Calculated properties

Formula, Symmetry, System, Functional, Remark, Result
ordered TaSi1.5Ge0.5C2, I-4m2, -3% biaxial strain parallel to (110), PET-OMat-S (machine-learned potential), without LO-TO splitting, highest zone-center phonon 741 cm-1
Ga7P3As3Sb, R3m, [0001] axis strained uniaxially by -1.2%, MACE-MPA-0 (machine-learned potential), -, lowest optical phonon at the zone centre (negative if imaginary) 33.22 cm⁻¹
BaSrCu2Cr2As4, C222, -, DFT (PBEsol), -, formation energy -0.50 eV/atom
BaSrTe2, P4/mmm, at 2 GPa, r2SCAN meta-GGA, -, volume 38.9 Å³/atom
InGa3As3N, Pm, -, PET-OMAD-S (machine-learned potential), -, formation energy -0.22 eV/atom
Li2ZrI6, R-3, -, PET-OMAD-S+D3(BJ) (machine-learned potential), -, shear modulus (Hill average) 13.30 GPa; Young's modulus (Hill average) 32.65 GPa; elastic constant C11 41.41 GPa; elastic constant C12 9.79 GPa; elastic constant C13 9.94 GPa; elastic constant C33 37.90 GPa
In2SbAsS6, Pmn21, -, PET-OMAD-S (machine-learned potential), -, bulk modulus 25 GPa
SrHgIn2Ge, I4mm, "ε_biax = -2.4% in the (110) plane, all other strains zero", PET-MAD-S 1.6 (machine-learned potential), -, lowest optical phonon at the zone centre (negative if imaginary) 33.20 cm⁻¹